Computed values

formula	space group	theory	ΔH_f [eV per atom]
Tl2Ba	No. 194	r²SCAN	-0.51
D022-Mn3Ge	-	r²SCAN	-0.15
TlSc3	No. 221	r²SCAN	-0.28
BeFeTi2	No. 225	GGA-PBE	-0.23